Simulation summary

| compound | symmetry | method | result |
|---|---|---|---|
| LiNb₁₃O₃₃ | No. 12 | r2SCAN meta-GGA | effective mass of electrons along the crystallographic b axis 0.46 m0; electron mass parallel to the c-axis 1.3 m0; me* (⊥ bc) 47 m0 |
| lutetium thiophosphate | No. 14 | r2SCAN+rVV10 | electron effective mass me* at 15° from c 0.85 m0; effective mass of electrons along the crystallographic b axis 0.87 m0; CB effective mass me* at 15° from the a* direction 1.9 m0 |